[mBEEF] Ag-Cu compound AgCu (R-3m): density of states within about 0.4 eV of the Fermi level = 0.276 states/eV per atom
[PBEsol] Pt-Cu-Au compound Pt2Cu3Au3 (P2/c), 2/2 SL: calculated band gap = 0.00 eV
[LDA] Pt2Mo-type VNi2 (Immm): density of states within about 0.4 eV of the Fermi level = 0.872 states/eV per atom
[PET-OMat-S (machine-learned potential)] Ba-Co-Pb compound BaCo3Pb2 (P6/mmm): energy of formation = 0.34 eV per atom
[PET-MAD-S 1.6 (machine-learned potential)] Al-Ag compound AlAg (P-6m2), 3/3 SL: bulk modulus = 90 GPa
[HSE06] Ca2CdZnSe2S2 (Pmm2), 1 + 1 superlattice: energy of formation = -1.34 eV per atom
[TM] Li2Au2SeS (Amm2), 1/1 SL: hole mass (harmonic mean over directions) = 0.491 m_e
[PBEsol] Cs2CeI5Br (Cm): energy of formation = -1.63 eV per atom
[r2SCAN] Co-Rh-Pt compound CoRhPt4 (Cmme), 2/2 SL: density of states within about 0.4 eV of the Fermi level = 0.921 states/eV per atom, spin polarisation near the Fermi level = -14.41 %, largest spin moment on one atom = 2.274 μB
[PBEsol] Be-Co-Ir-Al compound Be8CoIrAl2 (P-4m2), 1/1 SL: onset of strong absorption (10 per μm) = 1.073 eV, reflectance at 589 nm = 48.02 %, refractive index at 589 nm = 4.488, extinction coefficient at 589 nm = 2.102, refractive index at 193 nm = 1.884, extinction coefficient at 193 nm = 2.727
[PBEsol+DMFT] Ir-Pt-Co compound Ir3PtCo2 (P3m1): largest lasting moment of a d shell in the paramagnet = 1.176 μB, largest instantaneous moment of a d shell = 1.761 μB, mass enhancement of the quasiparticles = 2.118
[optPBE-vdW] Ni-Mn-Bi compound Ni6MnBi (Fm-3m), 1/1 SL (remark: doubtful: it includes the strain energy of another functional's geometry): energy of formation = 0.11 eV per atom
[PET-OMAD-S (machine-learned potential)] Ba-Mg-Pb compound BaMgPb (Pnma): volume = 32.4 Å³ per atom
[PET-OMAD-S (machine-learned potential)] Mg-Hf-In compound MgHf2In (P4/mmm): bulk modulus = 84 GPa
[r2SCAN] Hf-Co-Pd-In compound HfCoPdIn (P4/nmm): density of states within about 0.4 eV of the Fermi level = 0.412 states/eV per atom, spin polarisation near the Fermi level = 9.69 %, largest spin moment on one atom = 1.441 μB
[PBEsol] ZrPdPtSi2 (zirconium palladium platinum silicide) (I-4m2): reflectance at 589 nm = 51.51 %, refractive index at 589 nm = 3.059, extinction coefficient at 589 nm = 2.960, refractive index at 193 nm = 1.788, extinction coefficient at 193 nm = 2.146